First-principles data

| formula | symmetry | case | theory | result |
|---|---|---|---|---|
| (01$\bar{1}$2) Ag$_{8}$ZnGa$_{7}$O$_{16}$ surface | #166 | slab: large | the study of adsorption in BEEF-vdW (on RPBE's structures) | BEEF-vdW error estimate for E$_{ads}$(O) 0.12 eV; standard deviation σ$_{BEEF}$ of the binding energy of adsorbed OOH 0.25 eV; BEEF-vdW error estimate for the adsorption energy of O relative to that of OOH 0.19 eV |
| (100) Ti$_{3}$Ir$_{2}$O$_{10}$ surface | #65 | slab: large | the study of adsorption in BEEF-vdW (on RPBE's structures) | BEEF-vdW error estimate for E$_{ads}$(O) 0.32 eV; standard deviation σ$_{BEEF}$ of the binding energy of adsorbed OOH 0.35 eV; BEEF-vdW error estimate for the adsorption energy of O relative to that of OOH 0.31 eV |
| Hf3Zr2Hg2C2N2 | R-3m | (0001) surface, slab: large | the study of adsorption in BEEF-vdW (on RPBE's structures) | BEEF-vdW error estimate for E$_{ads}$(O) 0.21 eV |
| orthorhombic PtSi | Pnma | (011) surface, slab: large | the study of adsorption in BEEF-vdW (on RPBE's structures) | BEEF-vdW error estimate for E$_{ads}$(O) 0.28 eV; standard deviation σ$_{BEEF}$ of the binding energy of adsorbed CO 0.15 eV; BEEF-vdW error estimate for the adsorption energy of O relative to that of CO 0.33 eV |